- hexagonal La2O3 (P-3m1, No. 164), point defect Fe_{La}, with the pure elements as reservoirs: hybrid DFT (HSE06) (remark: a hybrid suits this metal reservoir poorly; not checked against measurements) ΔHf (EF = E_VBM + Eg/2) 5.02 eV, lowest-formation-energy charge state at midgap 0.00 e, charge-state +3 formation energy (EF at the VB maximum) 3.04 eV, charge-state +2 formation energy (EF at the VB maximum) 3.56 eV, charge-state 0 formation energy (EF at the VB maximum) 5.02 eV, charge-state -1 formation energy (EF at the VB maximum) 8.15 eV
- GaAs (F-43m, No. 216), Be replacing Ga at a full screw dislocation, Burgers vector 1/2⟨110⟩, line along ⟨110⟩, core structure: glide set, reconstructed with a double period, one defect per 16.0 Å of line: DFT (r2SCAN) shortest bond length of Be at the dislocation core in the -1 charge state 2.20 angstrom, Löwdin Q(Be), core site, charge state -1 1.34 e, distance r from the core center, most stable site, charge state -1 1.4 angstrom, ΔV/V (Voronoi) of its most favorable site in the clean core (q = -1) 5.5 %
- wurtzite GaN (P63mc, No. 186), As_{N}–B_{Ga}, charge +1, spin 1/2, about Cs symmetry, nucleus: Ga with 3 N at 1.92 to 1.93 Å and 1 As at 2.31 Å, 2.31 Å from the atom with the most spin: hybrid DFT (HSE06) (remark: the isotropic part lacks core polarization) gallium-69 contact hyperfine constant -39.6 MHz, dipolar hyperfine coupling T(⁶⁹Ga) (A∥ = A_iso + 2T) 4.79 MHz
- layered hexagonal (held flat) AlN with Mg on 16.7% of the cation sites and Si on 16.7% of the cation sites, clamped to the wurtzite phase's (0001) plane at +2% biaxial strain, one quasi-random Al32Mg8Si8N48 cell: DFT (PBEsol) (remark: the same calculation in HSE06 missed its lab check) theoretical band gap (counting any defect levels) 2.86 eV